{"formula": "homogeneous gas reaction GeCl4 + SiHCl → GeCl3SiHCl2 (bond insertion)", "xc": "ωB97X-D3(BJ)", "Hirshfeld charge on Ge in the product [e]": 0.31, "Hirshfeld charge on Si in the product [e]": 0.28}